Simulation summary

Compound	Symmetry	System	experiment	Method	Result
trigonal TaVMoP₃	P3m1	at the lattice parameters of TaNbMoP₃	-	r2SCAN meta-GGA	resistivity times mean free path, ρλ (along c) 27.07 10⁻¹⁶ Ω m²
cubic diamond (carbon)	-	+1.6% uniaxial deformation along [001]	C (diamond, Fd-3m): hole mass = 1.1 m_e (single crystal, 1e+16 carriers per cm³, 300 K, type IIb, p-type, optical)	GLLB-SC	hole mass (harmonic mean over directions) 0.336 m_e
rhombohedral TaSiB₂	R3̄m	-	-	r2SCAN meta-GGA	density of states within about 0.2 eV of the Fermi level 0.464 states/eV per atom; mean Fermi velocity 6.017 10⁵ m/s; Drude plasma energy (mean over directions) 6.859 eV; Drude plasma energy (in the basal plane) 6.568 eV; Drude plasma energy (along c) 7.408 eV; resistivity times mean free path, ρλ (mean over directions) 7.391 10⁻¹⁶ Ω m²
trigonal WMoCSi	P3m1	-	-	r2SCAN meta-GGA	resistivity at 300 K 23.1 μΩ cm
Al4P3As	R3m	-	-	DFT-LDA	mean electron mass 0.31 electron masses
aluminium nitride	-	-	-	DFT (PBEsol)	lowest optical phonon at the zone centre (negative if imaginary) 235.7 cm⁻¹
tetragonal ordered Ga₀.₂₅Al₀.₇₅N	I4̄2m	-	-	DFT (PBEsol)	bulk modulus 198 GPa
tetragonal InAl₂BN₄	P4̄2m	-	-	DFT (PBEsol)	bulk modulus 210 GPa